Simulation summary

Within DFT-r2SCAN, cadmium at an interstitial site (Cd_i) in Zr2BN (Cmcm, No. 63) is found to have a change in the cell's net magnetic moment due to a single cadmium interstitial of 0.00 μ_B. The (0001) facet of CeAl2Ge2 (P-3m1, No. 164) was studied in r²SCAN+rVV10, where its work function φ equals 4.25 eV. Within r²SCAN+D4, As2SeS2 (P21/c, No. 14) is found to have a shear modulus G of 14 GPa and an E-modulus of 34 GPa. Within DFT-r2SCAN, a neutral missing carbon atom (VC) in ThCoC2 (Amm2, No. 38) (μ_C at the C-rich limit) is found to have a formation energy E_f of 1.85 eV. Within r²SCAN+U, Cu2CoO4 (Fd-3m, No. 227) is found to have a K_0 of 185 GPa. Oxygen at an interstitial site (O_i) in wurtzite MgTe (P63mc, No. 186) was studied in r²SCAN+rVV10, where its E_b of one added O atom equals 1.41 eV, its ΔV_rel(O_i) equals 0.6 Å3 and its change in the cell's net magnetic moment due to a single oxygen interstitial equals 0.00 μ_B. Ba3Tl2O (Cmcm) was studied in r²SCAN+rVV10, where its calculated density equals 6.43 g/cm3, its E_compound − E_competing phases equals 78 meV atom⁻¹, its E_coh equals 3.61 eV per atom and its density of states at the Fermi level equals 0.15 per eV per atom. Zinc at an interstitial site (Zn_i) in ZrMoO5 (C2/c, No. 15) was studied in the study of a defect (r²SCAN, against HSE06's band edges, with one trapped carrier's self-interaction removed), where its defect formation energy for a midgap Fermi level, minimized over the allowed atomic chemical potentials equals -0.72 eV and its interstitial formation energy at mid-gap (elemental reference) equals -2.67 eV.